We ran r²SCAN on monoclinic ordered LaMg2.5Zn1.5 [C2] and found that its theoretical band gap is 0.00 eV.
When demicheleite-(Br) (bismuth sulfobromide) is calculated with rev-vdW-DF2, the mean electron mass is 0.38 electron masses.
When triclinic C16H16N2S4 [P-1] is calculated with HSE06+D3, the theoretical smallest direct gap is 3.025 eV.
When tetragonal GaCuDy2 [P4/mmm] (uniaxial strain ε = -0.75% along [001]) is calculated with HSE (remark: not the ground state), the density of states within about 0.2 eV of the Fermi level is 0.565 states/eV per atom, the spin polarisation near the Fermi level is 19.19 %, the largest spin moment on one atom is 5.111 μB, the energy relative to the unstrained cell is 0.257 meV/atom and the uniaxial stress, positive in tension is -0.520 GPa.